With scalar-relativistic r²SCAN, we obtain for the oxygen–iodine neutral-atom pair in isolation (lowest-energy electronic state found) an ε_HOMO(R = 1.8 Å) of -5.96 eV.

Calculations on the H_i–Si_N pair in β-Si3N4 (charge +1, spin 1/2, on the N site with 3 Si at a mean 1.74 Å, about Cs symmetry, nucleus: Si with 4 N at 1.68 to 1.97 Å and 1 Si at 2.36 Å, 2.36 Å from the atom with the most spin) with DD-PBE0 on HSE06 geometries (remark: this charge is never the stable one) yield an integrated spin magnetization in the atom's Voronoi volume of 0.128 electrons.

Calculations on the sulfur–niobium neutral-atom pair in isolation (lowest-energy state found, separate α and β spatial orbitals) with scalar-relativistic MP2 (remark: unlike r2SCAN's) yield a number of excess majority-spin electrons at a distance of 1.2 Å of 3.

Calculations on the gas-phase reaction Hf(NMe2)3(OPh) → Hf(NMe2)3 + OPh with ωB97M-V//PBE0-D3(BJ) (remark: not checked against measurements) yield a bond dissociation enthalpy at 298 K of 450.1 kJ/mol, a reaction Gibbs free energy at 298 K and 1 bar of 399 kJ/mol, a reaction Gibbs free energy at 500 K and 1 bar of 361 kJ/mol and a reaction Gibbs free energy at 700 K and 1 bar of 323 kJ/mol.